Computed values

DFT (LDA) gives TaSiC$_{2}$ (space group P3m1, #156) an electronic DOS in a window of about ±0.4 eV centered on the Fermi energy of 0.343 states/eV per atom.
SCAN gives Ta$_{3}$NbSi$_{4}$C$_{8}$ (space group P3m1, #156) an electronic DOS in a window of about ±0.4 eV centered on the Fermi energy of 0.220 states/eV per atom.